Sc6AsS5 (C2/m) by r2SCAN → energy of formation -2.03 eV per atom
AlGeTe (R-3m, no. 166) by r2SCAN → density 4.32 g/cm³, energy above competing phases -37 meV/atom, cohesive energy 3.60 eV/atom